[PET-OMat-S (machine-learned potential)] TaMo (Pm-3m), +1.8% shear strain between [001] and [110] (remark: without LO-TO splitting): highest Γ-point phonon frequency = 222 cm-1